Simulation summary

PBEsol predicts that Cu2AlBSe4 [I-4, #82] has a volume of 18.8 Å^3/atom. HSE06 gives GdPd2Ge2 [Fmmm] a volume of 18.4 Å^3/atom. MACE-MPA-0 (machine-learned potential) predicts that Si2C (disilicon carbide) [I-4m2, #119] (remark: doubtful: it relaxed to a cell whose proportions differ from the given one's by over 8%) has a volume of 13.0 Å^3/atom. PBEsol gives BaZrPd2Sb2 [P-3m1, #164] a volume of 24.0 Å^3/atom. MACE-MPA-0 (machine-learned potential) gives Sr4Ir2O9 [P-3m1, #164] a volume of 15.0 Å^3/atom. SevenNet-l3i5 (machine-learned potential) predicts that Ba2FeO2F2 [I4/mmm, #139] has a volume of 17.3 Å^3/atom. r2SCAN predicts that BaAg2Al2 [I4/mmm] has a volume of 23.9 Å^3/atom. r2SCAN+D3(BJ)+SOC predicts that IrRhZnSi [F-43m, #216] has a volume of 12.8 Å^3/atom.